Simulation summary

- BaGaSiH [No. 156]: DD-RSH-CAM with spin-orbit coupling calculated DD-RSH-CAM direct–fundamental gap difference E_g,dir − E_g 0.55 eV
- Sn [No. 96]: r2SCAN formation energy 0.1 eV/atom [measured: Sn (grey, Fd-3m): formation enthalpy -2 kJ/mol (298 K)]
- Mn7Al2O10 [No. 1]: r²SCAN+U magnetic moment 0.0 μ_B/atom
- AlB6 [Pm-3m]: PBE formation energy 0.3 eV/atom
- YTa4Se4S4 [F-43m]: PBE magnetic moment 0.0 μ_B/atom
- PrBi6Te [No. 6]: r2SCAN (remark: 4f moments left out) magnetic moment 0.0 μ_B/atom
- W3Os4B3 [No. 186]: r2SCAN magnetic moment 0.0 μ_B/atom
- Mn3VO6 [No. 164]: r²SCAN+U (remark: the magnetic order is undecided) magnetic moment 0.4 μ_B/atom
- RbFe2Cl2F5 [No. 127]: r²SCAN+rVV10 elastic shear modulus 33 GPa, Young's modulus 75 GPa
- PNS [No. 9]: r²SCAN+rVV10 volume 17 Å3/atom
- CuBS2 [No. 115]: PBE crystal density 4.01 g/cc, cohesive energy per atom 4.23 eV/atom
- LiBS2 [No. 122]: HSE06 calculated smallest direct gap 3.33 eV
- K2Fe2Cr3O9 [No. 164]: r²SCAN+U crystal density 3.92 g/cc, formation energy ΔE_cp relative to the most competing phases 31 meV/atom, electronic DOS g(E_F) 0.13 per eV per atom
- double perovskite K2LiInF6: an optimally tuned hybrid with spin-orbit coupling calculated band gap E_g 10.9 eV
- LaMgIr2Si [P4/nmm]: PBE volume 19 Å3/atom
- CrSI [P42/mmc]: PBE crystal density 4.71 g/cc, cohesive energy per atom 3.37 eV/atom, electronic DOS g(E_F) 0.04 per eV per atom